Calculated properties

When scandium at the calcium position in CaCu₃S₃ (R3̄) (substituted fraction x = 1/8) is calculated with HSE, the near-Fermi-level density of states (DOS, window half-width ≈ 0.4 eV) is 0.457 states/eV per atom.

When Sc₅Se₈ (C2/m) is calculated with HSE, the near-Fermi-level density of states (DOS, window half-width ≈ 0.4 eV) is 0.285 states/eV per atom.

We ran r²SCAN on a neutral antimony vacancy in Au₃InSbBi (P2₁/m) (24-atom simulation cell) and found that its near-Fermi-level density of states (DOS, window half-width ≈ 0.4 eV) is 0.406 states/eV per atom.

When chlorine at the oxygen position in Ba₂DyNbO₆ (Fm3̄m) (Cl doping level: 8.33%) is calculated with TASK, the near-Fermi-level density of states (DOS, window half-width ≈ 0.4 eV) is 0.467 states/eV per atom, the spin polarisation of the electronic states near the Fermi level is -90.25 %, the total magnetic moment per cell is 9.004 μB and the highest spin moment of any atom is 4.638 μB.